An H atom (of a hydroxyl; nearest O at 0.967 and 2.46 Å; its O has Ga at 1.98 Å (which has 5 O), Zn at 2.04 Å (5 O), Ga at 2.26 Å (5 O)) at interstitial H (charge +1; as a hydroxyl; nearest metals Zn at 2.4 Å, Ga at 2.6 Å, Ga at 2.6 Å, In at 3.1 Å and Zn at 3.2 Å) in low-density amorphous structure of InGaZnO4 at 5.53 grams per cubic centimetre was studied in DFT-r2SCAN (remark: such values missed their lab check, which had only other elements; a learned potential made the glass), where its quadrupolar coupling C_Q(²H) equals 0.298 MHz and its EFG asymmetry parameter η equals 0.03.
The reaction O-H* + RuCp2 → O-Ru(C5H5)* + CpH (RuCp2 = bis(cyclopentadienyl)ruthenium) on methylated a-SiO2 slab modeling SiOCH, bearing 2.8 Si-CH3 groups and 1.4 OH groups per nm² (1.45 nm² of surface per supercell) was studied in r2SCAN+rVV10 (remark: this method missed its lab check on barriers; a lower path may exist; one patch of a glass that a learned potential made; the slab may have a lower form), where its E_a from the adsorbed state equals 2.11 eV and its transition-state level, with the zero of energy at the separated reactants equals 1.35 eV.